Task: estimate the r2SCAN on r2SCAN+rVV10 geometries result for a Cl atom (in Cl2Si; bonded to Si, and to Rh of the surface) of reacted SiH2Cl2 (split into Cl2Si (on Rh) and 2 × H (on Rh)) on adsorbate-free Rh (111) facet (surface concentration Γ = 1.01 nm⁻²) (remark: other products may be lower).
Answer: ground-state q$_{Bader}$(Cl) -0.66 e, QTAIM charge of Cl in the presence of the core hole, including the hole's charge -0.08 e and number of electrons gained by the adsorbate on core-hole formation from Bader analysis, which overestimates the charge transfer 0.73

Task: estimate the r2SCAN result for a defect pair of C-site Cl and C-site N in 4H-SiC (4H polytype, charge +2, on the C site with 4 Si at 1.88 to 1.90 Å, atom: Cl with 4 Si at 2.21 to 2.67 Å and 1 N at 2.74 Å, part of the defect).
Answer: Cl Bader charge q (ground state) -0.90 e

Task: estimate the r2SCAN result for a defect pair of O-site Cl and a H interstitial in monoclinic ZrO$_2$ in P2$_1$/c, no. 14 (charge 0, on the O site with 3 Zr at 2.05 to 2.16 Å, atom: Cl with 5 Zr at 2.44 to 3.19 Å and 9 O at 2.56 to 3.02 Å, part of the defect).
Answer: Cl Bader charge q (ground state) -0.69 e

Task: estimate the r2SCAN on r2SCAN+rVV10 geometries result for a Cl atom (bonded to O and Zn of the surface) of reacted Cl2 (split into Cl (on Zn) and Cl (on O and Zn)) on bare amorphous InGaZnO$_4$ substrate (surface concentration Γ = 0.86 nm⁻²) (remark: one small patch, and a learned potential made the glass; other products may be lower).
Answer: ground-state q$_{Bader}$(Cl) 0.17 e

Q: What does r2SCAN on r2SCAN+rVV10 geometries give for a Cl atom (bonded to Ti; Cl-Ti 2.22 Å) of intact adsorbed TiCl4 on Si-terminated bare CoSi$_2$(111) surface (outermost trilayer Si-Co-Si) (surface concentration Γ = 0.91 nm⁻²) (remark: at best metastable, as a reacted form is lower)?
A: The ground-state q$_{Bader}$(Cl) is -0.54 e, the QTAIM charge of Cl in the presence of the core hole, including the hole's charge is 0.02 e and the number of electrons gained by the adsorbate on core-hole formation from Bader analysis, which overestimates the charge transfer is 0.66.

Q: What does r2SCAN on r2SCAN+rVV10 geometries give for a Cl atom (bonded to Hf of the surface) of reacted SiMe3Cl (split into C3H9Si (on O) and Cl (on Hf)) on HfO$_2$(001) (monoclinic, fluorinated, bridging F: 7.6 nm⁻²) (surface concentration Γ = 0.95 nm⁻²) (remark: one of several forms of this termination; the surface is metastable, as it has a lower form; other products may be lower)?
A: The ground-state q$_{Bader}$(Cl) is -0.65 e, the QTAIM charge of Cl in the presence of the core hole, including the hole's charge is 0.07 e and the number of electrons gained by the adsorbate on core-hole formation from Bader analysis, which overestimates the charge transfer is 0.23.

Q: What does r2SCAN on r2SCAN+rVV10 geometries give for a Cl atom (in Cl4Mo; bonded to Mo, and to 3 W of the surface; one of 2 alike) of the adsorbed product of the step MoCl5 → MoCl4* + Cl* on bare W(110) (coverage 0.88 per nm²) (remark: the product may have lower forms)?
A: The ground-state q$_{Bader}$(Cl) is -0.63 e, the QTAIM charge of Cl in the presence of the core hole, including the hole's charge is -0.11 e and the number of electrons gained by the adsorbate on core-hole formation from Bader analysis, which overestimates the charge transfer is 0.61.

Q: What does r2SCAN on r2SCAN+rVV10 geometries give for a Cl atom (bonded to 3 Cu of the surface; one of 2 alike) of reacted SO2Cl2 (split into O2S (on Cu) and 2 × Cl (on Cu)) on adsorbate-free Cu (111) facet (surface concentration Γ = 1.14 nm⁻²) (remark: other products may be lower)?
A: The ground-state q$_{Bader}$(Cl) is -0.54 e, the QTAIM charge of Cl in the presence of the core hole, including the hole's charge is -0.02 e and the number of electrons gained by the adsorbate on core-hole formation from Bader analysis, which overestimates the charge transfer is 0.62.

Q: What does r2SCAN on r2SCAN+rVV10 geometries give for a Cl atom (bonded to 3 Ru of the surface; one of 2 alike) of reacted Cl2 (split into 2 × Cl (on Ru)) on adsorbate-free Ru (0001) facet (surface concentration Γ = 0.99 nm⁻²) (remark: other products may be lower)?
A: The ground-state q$_{Bader}$(Cl) is -0.47 e, the QTAIM charge of Cl in the presence of the core hole, including the hole's charge is -0.03 e, the number of electrons gained by the adsorbate on core-hole formation from Bader analysis, which overestimates the charge transfer is 0.58 and the max–min spread in initial-state Cl 2p3/2 chemical shifts among like atoms is 0.05 eV.

Q: What does r2SCAN on r2SCAN+rVV10 geometries give for a Cl atom (bonded to Al; accepting an H bond from O; one of 2 alike) of intact adsorbed AlCl3 on α-cristobalite SiO2(101) with 4.9 single silanols per nm² (coverage 0.61 per nm²)?
A: The ground-state q$_{Bader}$(Cl) is -0.80 e, the QTAIM charge of Cl in the presence of the core hole, including the hole's charge is 0.03 e, the number of electrons gained by the adsorbate on core-hole formation from Bader analysis, which overestimates the charge transfer is 0.08 and the max–min spread in initial-state Cl 2p3/2 chemical shifts among like atoms is 0.13 eV.

Q: What does r2SCAN on r2SCAN+rVV10 geometries give for a Cl atom (in ClMoO2; bonded to Mo) of the adsorbed product of the step MoO2Cl2 → MoO2Cl* + Cl* on bare Si(100), with buckled dimers (p(2×2)) (coverage 0.85 per nm²) (remark: the product may have lower forms)?
A: The ground-state q$_{Bader}$(Cl) is -0.56 e.

Task: estimate the r2SCAN on r2SCAN+rVV10 geometries result for a Cl atom (bonded to 3 Pt of the surface) of the adsorbed product of the step MoO2Cl2 → MoO2Cl* + Cl* on adsorbate-free Pt (111) facet (surface concentration Γ = 0.94 nm⁻²) (remark: the program warned about the relaxation's electronic state; the product may have lower forms).
Answer: ground-state q$_{Bader}$(Cl) -0.29 e, QTAIM charge of Cl in the presence of the core hole, including the hole's charge 0.04 e and number of electrons gained by the adsorbate on core-hole formation from Bader analysis, which overestimates the charge transfer 0.70

Task: estimate the r2SCAN on r2SCAN+rVV10 geometries result for a Cl atom (in Cl4Mo; bonded to Mo, and to Ti of the surface; one of 4 alike) of the adsorbed product of the step MoCl5 → MoCl4* + Cl* on clean (100) surface of TiN (surface concentration Γ = 0.86 nm⁻²) (remark: the product may have lower forms).
Answer: ground-state q$_{Bader}$(Cl) -0.63 e, QTAIM charge of Cl in the presence of the core hole, including the hole's charge -0.05 e, number of electrons gained by the adsorbate on core-hole formation from Bader analysis, which overestimates the charge transfer 0.75 and max–min spread in initial-state Cl 2p3/2 chemical shifts among like atoms 0.19 eV

Task: estimate the r2SCAN on r2SCAN+rVV10 geometries result for a Cl atom (in Cl3Si; bonded to Si, and to Al of the surface) of reacted SiCl4 (split into Cl3Si (on Al and Ni) and Cl (on Al and Ni)) on clean (110) surface of NiAl (surface concentration Γ = 1.08 nm⁻²) (remark: other products may be lower).
Answer: ground-state q$_{Bader}$(Cl) -0.79 e, QTAIM charge of Cl in the presence of the core hole, including the hole's charge -0.11 e and number of electrons gained by the adsorbate on core-hole formation from Bader analysis, which overestimates the charge transfer 0.59

Task: estimate the r2SCAN on r2SCAN+rVV10 geometries result for a Cl atom (in ClSi; bonded to Si) of reacted SiCl4 (split into ClSi (on Mo) and 3 × Cl (on Mo)) on adsorbate-free Mo (110) facet (surface concentration Γ = 0.89 nm⁻²) (remark: other products may be lower).
Answer: ground-state q$_{Bader}$(Cl) -0.75 e, QTAIM charge of Cl in the presence of the core hole, including the hole's charge -0.08 e and number of electrons gained by the adsorbate on core-hole formation from Bader analysis, which overestimates the charge transfer 0.87

Q: What does r2SCAN on r2SCAN+rVV10 geometries give for a Cl atom (in Cl2Ga; bonded to Ga, and to Ir of the surface) of reacted GaCl3 (split into Cl2Ga (on Ir) and Cl (on Ir)) on adsorbate-free Ir (111) facet (surface concentration Γ = 0.98 nm⁻²) (remark: other products may be lower)?
A: The ground-state q$_{Bader}$(Cl) is -0.48 e, the QTAIM charge of Cl in the presence of the core hole, including the hole's charge is 0.01 e and the number of electrons gained by the adsorbate on core-hole formation from Bader analysis, which overestimates the charge transfer is 0.65.

Q: What does r2SCAN give for an added Cl atom (bonded to 1 Ti at 2.43 Å and 1 Hf at 2.64 Å with an angle of 119°; 2.3 Å into the amorphous HfO2 from the electrode's outer plane) at interstitial Cl (2.3 Å into the amorphous HfO2 from the electrode's outer plane) in a stack of sandwich of non-crystalline HfO$_2$ between TiN(001) slabs (oxygen content raised by 5.2 atoms per nm²) (remark: one small model of the interface; the stack has a lower, rebuilt form; includes a wider rearrangement of the stack)?
A: The q$_{Bader}$(Cl) in the ground state is -0.69 e and the occupancy gain of the atom carrying the core hole (states within about ±1 eV of E$_F$) is -0.01.

Task: estimate the r2SCAN on r2SCAN+rVV10 geometries result for a Cl atom (bonded to Al of the surface) of the adsorbed product of the step SiMe3Cl → SiMe3* + Cl* on pristine (0001) facet of α-phase Al$_2$O$_3$ (surface concentration Γ = 0.73 nm⁻²) (remark: the product may have lower forms).
Answer: ground-state q$_{Bader}$(Cl) -0.84 e, QTAIM charge of Cl in the presence of the core hole, including the hole's charge 0.02 e and number of electrons gained by the adsorbate on core-hole formation from Bader analysis, which overestimates the charge transfer 0.13

Q: What does r2SCAN on r2SCAN+rVV10 geometries give for a Cl atom (bonded to W) of intact adsorbed WCl5 on clean (110) surface of RuAl (surface concentration Γ = 1.00 nm⁻²) (remark: at best metastable, as a reacted form is lower)?
A: The ground-state q$_{Bader}$(Cl) is -0.50 e.

Task: estimate the r2SCAN on r2SCAN+rVV10 geometries result for a surface Cl atom (bonded to Ge; level with the surface's top heavy atom; one of 9 alike) of Ge(111), with one Cl on each top Ge atom.
Answer: ground-state q$_{Bader}$(Cl) -0.50 e and QTAIM charge of Cl in the presence of the core hole, including the hole's charge 0.10 e

Task: estimate the r2SCAN on r2SCAN+rVV10 geometries result for a Cl atom (bonded to Si, and to Mg of the surface) of intact adsorbed SiMe3Cl on bare MgO(100) (coverage 0.71 per nm²) (remark: at best metastable, as a reacted form is lower).
Answer: ground-state q$_{Bader}$(Cl) -0.80 e, QTAIM charge of Cl in the presence of the core hole, including the hole's charge -0.03 e and number of electrons gained by the adsorbate on core-hole formation from Bader analysis, which overestimates the charge transfer 0.08

Q: What does r2SCAN on r2SCAN+rVV10 geometries give for a Cl atom (in BCl2; bonded to B, and to Ni of the surface) of reacted BCl3 (split into BCl2 (on Ni and Si) and Cl (on Si)) on clean NiSi(010) (Pnma setting, b the shortest axis) (surface concentration Γ = 0.89 nm⁻²) (remark: the thin slab distorts; the surface is metastable, as it has a lower form; other products may be lower)?
A: The ground-state q$_{Bader}$(Cl) is -0.64 e, the QTAIM charge of Cl in the presence of the core hole, including the hole's charge is -0.06 e and the number of electrons gained by the adsorbate on core-hole formation from Bader analysis, which overestimates the charge transfer is 0.81.

Q: What does r2SCAN on r2SCAN+rVV10 geometries give for a Cl atom (in Cl2HSi; bonded to Si; one of 2 alike) of reacted SiHCl3 (split into Cl2HSi (on Ge) and Cl (on Si)) on bare Si0.5Ge0.5(100), with buckled dimers (p(2×2)) (coverage 0.82 per nm²) (remark: one random arrangement of the alloy; other products may be lower)?
A: The ground-state q$_{Bader}$(Cl) is -0.76 e, the QTAIM charge of Cl in the presence of the core hole, including the hole's charge is -0.02 e and the number of electrons gained by the adsorbate on core-hole formation from Bader analysis, which overestimates the charge transfer is 0.34.

Q: What does r2SCAN give for an additional Cl atom in a-Ta$_{36}$Si$_{14}$N$_{50}$ (in one cell, at the highest saddle of the easiest endless path, with nearby atoms Si 2.12, N 2.29, Ta 2.45, Ta 2.85, Ta 3.09 Å away) (remark: a learned potential made the glass)?
A: The partial charge on chlorine from Bader analysis is -0.76 e, the estimated chlorine partial volume v_Cl is 19.1 Å3, the change in the cell's magnetic moment on adding Cl is 0.64 μB and the max. displacement u$_{max}$ of the host atoms (reached by N) is 1.12 Å.